Relaxed structures from a DFT study of Ba on Al's site in GaAl7N8 (Cm)

They can include metastable forms and reference structures, such as a clean host or a free molecule. Learned potentials proposed many of the starting structures, and made any amorphous part.

A periodic cell (Al27BaGa4N32, charge +3, net moment 4 μB), relaxed in HSE06 with forces of up to 0.13 eV/Å left:
64
Lattice="-5.0094 -6.2314 -5.3961 5.0094 -6.2314 5.3961 -5.0098 -6.2314 5.3975" pbc="T T T"
Al -5.146 -7.878 -2.758
Al -2.502 -9.481 -1.782
N -4.37 -9.308 -1.846
N -4.914 -6.23 -1.793
Ba -2.512 -6.23 -1.779
N -6.909 -12.461 0.039
N -6.939 -9.298 -0.027
Ga -5.003 -9.33 -0.015
N -1.898 -9.321 -0.012
N -1.898 -3.139 -0.012
N -1.788 -6.23 0.475
Al -7.533 -10.855 0.766
N -4.367 -10.924 0.863
Al -2.5 -10.912 0.851
N 0.613 -10.883 0.934
N 0.634 -7.856 0.944
N -4.386 -7.742 0.912
N 0.633 -4.604 0.945
N 0.614 -1.577 0.934
Al -2.516 -7.89 1.039
Al -2.516 -4.569 1.039
N -6.745 -14.391 2.474
N -6.746 -10.531 2.474
Al -4.848 -14.09 2.648
Al -4.848 -10.833 2.648
Al -0.136 -10.813 2.638
N -2.004 -14.03 2.672
N -2.004 -10.893 2.672
Al -4.99 -7.768 2.718
Al 0.019 -7.788 2.718
Al 0.019 -4.671 2.718
N -1.87 -7.812 2.772
N -1.87 -4.647 2.772
N -4.391 -15.611 3.613
Al -2.518 -15.575 3.612
N -4.507 -12.461 3.554
Al -2.53 -12.461 3.585
N 0.639 -9.383 3.55
N -4.391 -9.312 3.614
Al -2.518 -9.348 3.612
Al 2.508 -9.21 3.614
N -4.351 -6.23 3.566
Al -2.466 -6.23 3.614
N 0.604 -6.23 3.591
Al 2.5 -6.23 3.587
Al -5 -15.574 5.394
N -2.003 -12.461 5.399
N -1.929 -9.393 5.369
Ga 0.007 -9.361 5.382
Al -5 -9.349 5.394
Ga -5.007 -6.23 5.381
Al 0.014 -6.23 5.384
N 3.076 -6.23 5.373
Ga -4.858 -12.461 5.474
Al -0.136 -12.461 5.515
Al -2.523 -7.836 6.163
Al 2.51 -7.779 6.247
Al -2.505 -14.029 6.32
Al -2.506 -10.894 6.32
N 0.624 -10.949 6.309
N 0.643 -7.767 6.259
N -1.872 -13.974 8.088
N -1.872 -10.949 8.088
Al 0.02 -10.924 8.114

A periodic cell (Al27BaGa4N32, charge +2, net moment 3 μB), relaxed in HSE06:
64
Lattice="-5.0094 -6.2314 -5.3961 5.0094 -6.2314 5.3961 -5.0098 -6.2314 5.3975" pbc="T T T"
Al -5.148 -7.872 -2.76
Al -2.501 -9.485 -1.786
N -4.371 -9.305 -1.845
N -4.93 -6.224 -1.797
Ba -2.526 -6.337 -1.73
N -6.911 -12.453 0.03
Al -5.001 -12.45 -0.008
N -6.943 -9.293 -0.044
Ga -5.016 -9.331 -0.008
N -1.896 -9.317 -0.011
N -1.895 -3.125 -0.015
N -1.771 -6.224 0.513
N -4.369 -10.917 0.87
Al -2.506 -10.91 0.864
N 0.618 -10.871 0.921
Al -7.492 -10.836 0.858
N 0.635 -7.846 0.942
N -4.388 -7.739 0.913
N 0.636 -4.6 0.943
N 0.615 -1.57 0.931
Al -2.516 -7.882 1.045
Al -2.513 -4.561 1.024
N -6.727 -14.433 2.449
N -6.793 -10.635 2.537
Al -4.84 -14.081 2.642
Al -4.97 -10.826 2.644
Al -0.101 -10.805 2.636
N -2.006 -14.028 2.66
N -1.975 -10.889 2.669
Al -5.002 -7.772 2.718
Al 0.025 -7.786 2.719
Al 0.017 -4.664 2.714
N -1.871 -7.814 2.778
N -1.872 -4.64 2.763
N 0.644 -9.364 3.548
N -4.391 -15.609 3.604
Al -2.519 -15.572 3.613
N -4.486 -12.461 3.554
Al -2.531 -12.451 3.578
Al -2.525 -9.358 3.606
N -4.392 -9.315 3.61
Al 2.549 -9.28 3.553
N -4.352 -6.229 3.563
Al -2.467 -6.222 3.615
N 0.598 -6.219 3.591
Al 2.498 -6.236 3.591
Al -4.988 -15.571 5.392
N -2.004 -12.457 5.404
N -1.926 -9.39 5.363
Ga 0.013 -9.351 5.365
Al -5.001 -9.344 5.387
N 3.082 -6.218 5.375
Ga -4.854 -12.455 5.464
Al -0.136 -12.457 5.509
Al -2.518 -7.828 6.158
Al 2.509 -7.775 6.231
Al -2.5 -14.036 6.326
Al -2.504 -10.886 6.321
N 0.62 -10.94 6.305
N 0.643 -7.761 6.251
N -1.878 -13.956 8.094
N -1.872 -10.955 8.089
Al 0.02 -10.923 8.111
Ga 0.011 -12.445 10.779

A periodic cell (Al27BaGa4N32, net moment 1 μB), relaxed in DD-RSH-CAM with forces of up to 0.17 eV/Å left:
64
Lattice="-5.0094 -6.2314 -5.3961 5.0094 -6.2314 5.3961 -5.0098 -6.2314 5.3975" pbc="T T T"
Al -5.162 -7.812 -2.715
Ba -2.53 -6.361 -1.878
Al -2.496 -9.481 -1.787
N -4.37 -9.299 -1.845
N -4.988 -6.221 -1.788
Al -2.459 -3.062 -1.834
N -6.916 -12.458 0.039
Al -5.002 -12.451 -0.002
Ga -10.001 -12.446 0.003
N -1.93 -12.447 -0.008
N -6.948 -9.277 -0.045
Ga -5.011 -9.313 -0.001
N -1.901 -9.308 -0.013
N -1.895 -3.125 -0.007
Al 0.004 -3.113 0.005
N -1.807 -6.215 0.387
N -4.375 -10.917 0.861
Al -2.515 -10.889 0.866
N 0.618 -10.871 0.941
Al -7.488 -10.816 0.866
N 0.625 -7.848 0.949
N -4.392 -7.735 0.928
N 0.619 -1.574 0.947
Al -2.483 -7.78 1.012
Al -2.482 -4.65 0.993
N 0.628 -4.596 0.952
N -6.675 -14.489 2.415
N -6.748 -10.586 2.514
N -2.026 -14.066 2.643
N -1.997 -10.842 2.642
Al -4.794 -14.072 2.653
Al -0.118 -10.861 2.683
Al -4.938 -10.84 2.661
Al -5.007 -7.771 2.714
Al 0.008 -7.795 2.716
Al 0 -4.654 2.712
N -1.883 -7.811 2.789
N -1.882 -4.635 2.78
N -4.413 -12.462 3.55
N 0.64 -9.366 3.55
N -4.392 -15.617 3.621
Al -2.523 -15.579 3.61
Al -2.381 -12.446 3.597
N -4.397 -9.305 3.624
Al -2.533 -9.349 3.592
N -4.358 -6.23 3.573
Al -2.468 -6.218 3.609
N 0.588 -6.219 3.595
Al 2.49 -6.239 3.603
N -1.932 -9.414 5.347
Al -4.995 -15.572 5.41
Ga 0.018 -9.369 5.373
Ga -4.948 -12.452 5.457
N -2.008 -12.459 5.47
Al -0.125 -12.452 5.452
Al -2.511 -7.858 6.155
N 0.645 -7.76 6.243
Al 2.507 -7.79 6.237
Al -2.518 -14.023 6.338
Al -2.521 -10.9 6.329
N 0.614 -10.94 6.326
N -1.888 -13.956 8.115
N -1.881 -10.965 8.108
Al 0.017 -10.925 8.11

A periodic cell (Al27BaGa4N32, charge -1), relaxed in DD-RSH-CAM with forces of up to 0.15 eV/Å left:
64
Lattice="-5.0094 -6.2314 -5.3961 5.0094 -6.2314 5.3961 -5.0098 -6.2314 5.3975" pbc="T T T"
Al -5.155 -7.833 -2.728
N -4.362 -9.307 -1.853
Al -2.445 -9.405 -1.844
Ba -2.624 -6.229 -1.8
Al -2.445 -3.055 -1.844
N -6.945 -9.272 -0.058
Ga -9.99 -12.461 0.005
N -6.914 -12.461 0.028
Ga -5.002 -9.32 -0.017
N -1.896 -9.318 -0.016
N -1.895 -3.141 -0.016
N -1.768 -6.23 0.435
N -4.369 -10.928 0.846
Al -2.514 -10.888 0.844
N 0.628 -10.877 0.942
Al -7.47 -10.823 0.85
N -4.385 -7.736 0.924
N 0.628 -1.583 0.942
N 0.635 -7.866 0.954
Al -2.465 -7.796 1.009
Al -2.465 -4.663 1.009
N 0.635 -4.594 0.954
N -6.712 -14.377 2.477
N -6.712 -10.546 2.477
N -2.014 -14.093 2.623
N -2.014 -10.829 2.623
Al -4.918 -14.071 2.654
Al -4.918 -10.852 2.654
Al -0.146 -10.859 2.668
Al -5.005 -7.777 2.713
Al 0.006 -7.801 2.713
Al 0.006 -4.659 2.713
N -1.881 -7.822 2.792
N -1.881 -4.638 2.792
N -4.391 -12.462 3.546
N 0.647 -9.384 3.543
N -4.396 -15.619 3.623
Al -2.537 -15.573 3.6
Al -2.321 -12.461 3.585
N -0.097 -12.461 3.603
N -4.396 -9.304 3.623
Al -2.537 -9.349 3.6
N -4.358 -6.23 3.565
Al -2.466 -6.23 3.615
N 0.59 -6.23 3.59
Al 2.493 -6.23 3.605
N -1.936 -9.42 5.338
Al -4.998 -15.578 5.402
Ga -4.925 -12.461 5.444
Ga 0.008 -9.371 5.379
Al -4.998 -9.345 5.402
Al 0.001 -6.23 5.389
N 3.083 -6.23 5.39
N -2.021 -12.461 5.487
Al -0.15 -12.461 5.461
Al -2.46 -7.868 6.246
N 0.64 -7.763 6.242
Al 2.495 -7.803 6.24
Al -2.514 -14.029 6.34
N 0.624 -10.955 6.32
Al -2.515 -10.893 6.341
N -1.886 -13.95 8.117
N -1.886 -10.974 8.117
Al 0.004 -10.915 8.109

A periodic cell (Al27BaGa4N32, net moment 1 μB), relaxed in DD-RSH-CAM:
64
Lattice="-5.0094 -6.2314 -5.3961 5.0094 -6.2314 5.3961 -5.0098 -6.2314 5.3975" pbc="T T T"
Al -5.139 -7.828 -2.74
Al -2.457 -9.403 -1.858
N -4.367 -9.311 -1.86
Al -2.457 -3.058 -1.858
Ba -2.56 -6.231 -1.647
N -6.951 -9.287 -0.058
N -6.918 -12.462 0.015
Ga -5.012 -9.331 -0.031
N -1.9 -9.316 -0.027
N -1.9 -3.145 -0.027
N -1.727 -6.23 0.565
N -4.374 -10.928 0.845
Al -2.516 -10.9 0.838
N 0.62 -10.875 0.924
Al -7.483 -10.841 0.851
N 0.634 -7.864 0.946
N -4.392 -7.736 0.908
N 0.634 -4.596 0.946
N 0.62 -1.585 0.924
Al -2.512 -7.887 1.036
Al -2.512 -4.573 1.036
N -6.749 -14.327 2.496
N -6.749 -10.597 2.496
Al -4.937 -14.073 2.641
N -2.005 -14.09 2.619
Al -4.937 -10.85 2.641
N -2.004 -10.834 2.619
Al -0.129 -10.864 2.656
Al -5.012 -7.773 2.708
Al 0.016 -7.804 2.713
Al 0.015 -4.657 2.713
N -1.879 -7.812 2.774
N -1.879 -4.648 2.774
N -4.408 -12.462 3.539
N 0.642 -9.381 3.536
N -4.401 -15.615 3.605
Al -2.538 -15.568 3.598
Al -2.33 -12.462 3.562
N -0.029 -12.462 3.59
Al -2.538 -9.355 3.598
N -4.402 -9.308 3.605
N -4.363 -6.23 3.554
Al -2.477 -6.23 3.619
N 0.59 -6.23 3.582
Al 2.491 -6.23 3.592
N -1.942 -9.404 5.338
Al -4.997 -15.583 5.389
Ga -4.8 -12.462 5.431
Al -0.162 -12.462 5.443
Ga -0.003 -9.361 5.365
Al -4.997 -9.341 5.389
Ga -4.989 -6.23 5.39
Al -0.004 -6.23 5.381
N 3.078 -6.23 5.375
N -2.033 -12.461 5.462
Al -2.473 -7.85 6.247
N 0.635 -7.764 6.241
Al 2.493 -7.792 6.235
Al -2.506 -14.041 6.332
N 0.618 -10.956 6.304
Al -2.506 -10.882 6.332
N -1.888 -13.957 8.104
N -1.888 -10.966 8.104
Al -0.003 -10.918 8.104

A periodic cell (Al27BaGa4N32, charge +1), relaxed in DD-RSH-CAM:
64
Lattice="-5.0094 -6.2314 -5.3961 5.0094 -6.2314 5.3961 -5.0098 -6.2314 5.3975" pbc="T T T"
Al -5.129 -7.802 -2.71
Ba -2.458 -6.558 -1.947
Al -2.493 -9.522 -1.795
N -4.365 -9.295 -1.844
N -4.78 -6.172 -1.758
N -6.915 -12.464 0.048
Al -5 -12.444 0.005
N -1.932 -12.435 -0.008
N -6.946 -9.3 -0.011
Ga -5.007 -9.312 0.006
N -1.907 -9.3 -0.021
Al 0.013 -9.33 0.013
Ga 0.038 -6.206 0.049
N -1.895 -3.097 0.01
Al 0.001 -3.106 0.008
N -1.885 -6.173 0.295
N -4.386 -10.911 0.891
Al -2.512 -10.885 0.878
N 0.613 -10.859 0.94
Al -7.51 -10.838 0.882
N 0.611 -7.821 0.94
N -4.398 -7.728 0.93
N 0.626 -4.602 0.942
Al -2.509 -7.779 0.997
Al -2.505 -4.606 0.986
N 0.627 -1.568 0.953
N -6.67 -14.538 2.391
Al -4.802 -14.107 2.638
N -6.831 -10.661 2.603
N -1.989 -14.018 2.684
N -1.967 -10.871 2.659
Al -4.973 -10.845 2.678
Al -0.078 -10.832 2.689
Al -5.011 -7.769 2.719
Al 0.003 -7.772 2.715
Al 0.002 -4.651 2.708
N -1.889 -7.793 2.758
N -1.88 -4.632 2.766
N -4.458 -12.475 3.542
N -4.376 -15.615 3.629
Al -2.503 -15.575 3.627
Al -2.489 -12.435 3.6
N -4.404 -9.315 3.617
Al -2.529 -9.35 3.57
N 0.626 -9.331 3.555
Al 2.522 -9.288 3.596
Al 2.487 -6.253 3.604
N -4.359 -6.23 3.577
Al -2.471 -6.211 3.611
N 0.587 -6.205 3.601
N -1.94 -9.425 5.323
Ga -4.994 -18.669 5.402
N -1.982 -12.466 5.424
Ga 0.009 -9.353 5.376
Al -0.09 -12.431 5.47
Al -2.508 -7.876 6.132
Al -2.516 -14.017 6.33
Al -2.512 -10.913 6.308
N 0.608 -10.914 6.338
N 0.659 -7.751 6.252
Al 2.523 -7.765 6.255
N -1.893 -13.975 8.108
N -1.877 -10.99 8.088
Al 0.021 -10.922 8.117

A periodic cell (Al27BaGa4N32, charge +1), relaxed in DD-RSH-CAM with forces of up to 0.12 eV/Å left:
64
Lattice="-5.0094 -6.2314 -5.3961 5.0094 -6.2314 5.3961 -5.0098 -6.2314 5.3975" pbc="T T T"
Al -5.156 -7.876 -2.752
Ba -2.559 -6.37 -1.884
Al -2.492 -9.492 -1.779
N -4.367 -9.305 -1.843
N -4.951 -6.215 -1.783
N -6.91 -12.456 0.039
Ga -10.002 -12.446 -0.003
Al -4.997 -12.45 -0.001
N -1.928 -12.447 -0.009
N -6.943 -9.279 -0.044
Ga -5.008 -9.32 0.003
N -1.896 -9.316 -0.004
N -1.893 -3.118 -0.001
Ga 0.036 -6.222 0.08
N -1.83 -6.219 0.369
N -4.368 -10.919 0.873
Al -2.508 -10.896 0.872
N 0.622 -10.867 0.933
Al -7.483 -10.819 0.858
N 0.635 -7.842 0.947
N -4.387 -7.739 0.933
N 0.638 -4.602 0.947
N 0.622 -1.576 0.942
Al -2.478 -7.789 1.017
Al -2.473 -4.646 0.995
N -6.697 -14.484 2.422
N -6.771 -10.594 2.523
Al -4.828 -14.083 2.648
Al -0.11 -10.796 2.644
N -2.006 -14.024 2.669
N -1.977 -10.889 2.673
Al -4.964 -10.827 2.654
Al -4.998 -7.775 2.725
Al 0.015 -7.783 2.716
Al 0.005 -4.665 2.71
N -1.874 -7.82 2.788
N -1.876 -4.628 2.778
N -4.482 -12.464 3.549
N 0.647 -9.36 3.55
N -4.387 -15.609 3.617
Al -2.517 -15.575 3.613
Al -2.547 -12.449 3.594
Al -2.524 -9.353 3.599
N -4.389 -9.315 3.622
Al 2.558 -9.278 3.566
N -4.35 -6.229 3.573
Al -2.46 -6.22 3.608
N 0.596 -6.217 3.598
Al 2.498 -6.235 3.6
Al -4.992 -15.562 5.402
N -1.985 -12.458 5.411
Al -5.005 -9.353 5.396
N -1.925 -9.411 5.353
Ga 0.023 -9.363 5.375
Al -0.114 -12.454 5.527
Al -2.508 -7.851 6.146
Al 2.511 -7.782 6.24
Al -2.508 -14.023 6.329
Al -2.511 -10.901 6.319
N 0.622 -10.937 6.328
N 0.648 -7.76 6.254
N -1.879 -13.949 8.103
N -1.872 -10.963 8.096
Al 0.026 -10.921 8.117

A periodic cell (Al27BaGa4N32, charge +3, net moment 4 μB), relaxed in DD-RSH-CAM:
64
Lattice="-5.0094 -6.2314 -5.3961 5.0094 -6.2314 5.3961 -5.0098 -6.2314 5.3975" pbc="T T T"
Al -5.139 -7.884 -2.759
Al -2.504 -9.484 -1.782
N -4.371 -9.313 -1.846
N -4.905 -6.23 -1.793
Ba -2.502 -6.23 -1.783
N -6.913 -12.461 0.031
N -6.942 -9.301 -0.027
Ga -5.005 -9.331 -0.015
N -1.9 -9.324 -0.009
N -1.9 -3.136 -0.009
N -1.786 -6.23 0.476
Al -7.537 -10.855 0.764
N -4.368 -10.925 0.865
Al -2.504 -10.917 0.854
N 0.61 -10.878 0.93
N 0.634 -7.853 0.945
N -4.39 -7.744 0.917
N 0.634 -4.607 0.945
N 0.61 -1.582 0.931
Al -2.521 -7.889 1.037
Al -2.521 -4.571 1.037
N -6.741 -14.398 2.471
N -6.741 -10.525 2.471
Al -4.843 -14.086 2.648
Al -4.843 -10.837 2.648
Al -0.13 -10.808 2.637
N -1.995 -14.03 2.672
N -1.995 -10.893 2.672
Al -4.992 -7.768 2.722
Al 0.017 -7.788 2.716
Al 0.017 -4.672 2.716
N -1.873 -7.815 2.768
N -1.873 -4.645 2.768
N -4.39 -15.608 3.61
Al -2.517 -15.573 3.613
N -4.494 -12.461 3.552
Al -2.523 -12.461 3.588
N 0.638 -9.378 3.55
N -4.39 -9.315 3.61
Al -2.517 -9.349 3.613
Al 2.505 -9.208 3.615
N -4.355 -6.23 3.567
Al -2.472 -6.23 3.605
N 0.599 -6.23 3.592
Al 2.497 -6.23 3.587
Al -4.999 -15.569 5.392
N -1.999 -12.461 5.407
Al -4.999 -9.354 5.392
N -1.933 -9.39 5.369
Ga 0.005 -9.361 5.381
Ga -5.008 -6.23 5.383
Al 0.013 -6.23 5.388
N 3.073 -6.23 5.372
Ga -4.85 -12.461 5.471
Al -0.133 -12.461 5.521
Al -2.527 -7.837 6.16
Al -2.507 -14.034 6.322
Al -2.507 -10.889 6.322
N 0.619 -10.947 6.313
N 0.641 -7.767 6.261
Al 2.506 -7.775 6.25
N -1.874 -13.973 8.091
N -1.874 -10.949 8.091
Al 0.018 -10.924 8.118

A periodic cell (Al27BaGa4N32, charge +2, net moment 3 μB), relaxed in DD-RSH-CAM:
64
Lattice="-5.0094 -6.2314 -5.3961 5.0094 -6.2314 5.3961 -5.0098 -6.2314 5.3975" pbc="T T T"
Al -5.149 -7.877 -2.762
Al -2.501 -9.486 -1.786
N -4.371 -9.307 -1.847
N -4.926 -6.224 -1.797
Ba -2.525 -6.334 -1.731
N -6.912 -12.453 0.029
Al -5 -12.45 -0.007
N -6.946 -9.292 -0.046
Ga -5.016 -9.33 -0.008
N -1.897 -9.317 -0.011
N -1.897 -3.126 -0.014
N -1.77 -6.224 0.512
N -4.369 -10.919 0.871
Al -2.508 -10.911 0.866
N 0.618 -10.869 0.921
Al -7.491 -10.833 0.858
N 0.637 -7.848 0.944
N -4.388 -7.737 0.915
N 0.637 -4.598 0.945
N 0.616 -1.574 0.931
Al -2.517 -7.882 1.046
Al -2.514 -4.561 1.027
N -6.725 -14.432 2.448
N -6.791 -10.634 2.536
Al -4.838 -14.079 2.642
Al -4.971 -10.825 2.642
Al -0.103 -10.801 2.633
N -2.003 -14.028 2.66
N -1.973 -10.888 2.67
Al -5.002 -7.772 2.72
Al 0.024 -7.787 2.718
Al 0.015 -4.665 2.714
N -1.872 -7.814 2.776
N -1.873 -4.64 2.764
N 0.645 -9.364 3.545
N -4.391 -15.608 3.603
Al -2.519 -15.572 3.613
N -4.485 -12.461 3.551
Al -2.532 -12.451 3.576
Al -2.524 -9.358 3.607
N -4.391 -9.316 3.61
Al 2.55 -9.278 3.551
N -4.353 -6.229 3.562
Al -2.469 -6.222 3.615
N 0.597 -6.22 3.591
Al 2.498 -6.235 3.59
Ga -4.998 -18.677 5.384
Al -4.987 -15.571 5.392
N -2.004 -12.457 5.405
N -1.929 -9.392 5.363
Ga 0.014 -9.353 5.364
Al -5.002 -9.346 5.387
N 3.079 -6.218 5.375
Ga -4.845 -12.455 5.465
Al -0.139 -12.457 5.514
Al -2.518 -7.83 6.154
Al 2.507 -7.774 6.232
Al -2.5 -14.038 6.326
Al -2.505 -10.886 6.321
N 0.62 -10.942 6.306
N 0.643 -7.76 6.253
N -1.878 -13.955 8.095
N -1.873 -10.953 8.09
Al 0.019 -10.925 8.112
